[HSE06 on r2SCAN+rVV10 geometries] polar orthorhombic (Pca21) HfO2 with Ca on 3.12% of the cation sites and Mo on 3.12% of the cation sites, stress-free, one quasi-random Hf30CaMoO64 cell, uniform polarization reversal with oxygen crossing the cation planes, through Pbcm: calculated band gap Eg (at the transition state) = 3.06 eV
[LAK on r2SCAN geometries] amorphous In-Ga-Zn oxide (In:Ga:Zn = 5:1:3), O atom (bonded to 1 Ga and 2 Zn; 2.64 Å from the defect) at an O vacancy (charge +2; the missing O was bonded to 2 In and 2 Zn; nearest metals In at 2.3 Å, In at 2.5 Å, Zn at 2.5 Å, Zn at 2.7 Å and Zn at 2.8 Å) (remark: such values missed their lab check; a learned potential made the glass; includes a lasting rearrangement of the glass): C_Q(¹⁷O) = -2.48 MHz
[PBE0-D3(BJ) on r2SCAN+rVV10 geometries] WO₃ glass, reaction W-O + HF → W-F + H-O of one molecule with one W-O bond, at one 1.69 Å bond picked as typical, with the attacked W bonded to 6 O, and the leaving O to 1 W (remark: a learned potential made the glass; its cells are open ones, with large voids; the attacked bond doesn't fully break): calculated Γ-point band gap of the cell at the transition state = 4.33 eV, calculated Γ-point electronic gap of the cell in the reaction's final state = 4.33 eV
[r2SCAN ΔSCF] zinc-blende gallium monophosphide (F4̄3m), substitutional Se impurity at the P site, charge +1, atom: Ga with 3 P at 2.34 Å and 1 Se at 2.52 Å, 2.5 Å from the defect (remark: such values missed their lab check, which had only other elements; one k-point can split like atoms by about 0.3 eV): binding-energy shift of the Ga 2p photoemission peak from its position in the defect-free material = 0.62 eV, initial-state contribution to the Ga 2p core-level shift relative to the perfect crystal = 0.59 eV, core-hole screening component of the gallium 2p XPS chemical shift vs. the defect-free crystal = 0.03 eV
[HSE06 on r2SCAN+rVV10 geometries] nonpolar orthorhombic Pbcn polymorph of Hf₀.₅Zr₀.₅O₂ in which La occupies 6.25% of the metal positions and H occupies 3.12% of the anion positions, stress-free, one quasi-random Hf15Zr15La2O62H2 cell (remark: not checked against measurements): calculated band gap Eg (counting any defect levels) = 5.86 eV
[RPBE//rev-vdW-DF2] adsorbed Ru(acac)2(CO)₂ → adsorbed Ru(acac)(CO)₂ + adsorbed acac on Ru(101̄5) pre-covered by H at 8.9 nm⁻², 1.69 nm² cell, acac: acetylacetonate (remark: the barrier may be too high, as the path starts above the reactants' lowest state; any barrier to entering the layer is left out; DFT didn't follow the whole path): apparent activation energy relative to the gas-phase reactant = 2.07 eV
[r2SCAN on HSE06 geometries] baddeleyite (zirconium(IV) oxide), substitutional Ti impurity at the Zr site complexed with F at an interstitial site, charge -2, spin 1/2, about C1 symmetry: summed spin population Σρ(F) = 0.00 electrons, summed spin population Σρ(O) = 0.08 electrons, summed spin population Σρ(Ti) = 0.87 electrons, summed spin population Σρ(Zr) = 0.05 electrons
[r2SCAN+rVV10] one Sr atom on suspended single-layer 1H-MoS₂ with two adjacent S2 double vacancies, each an empty column, at the transition state for passing through: E_def(sheet) = 3.08 eV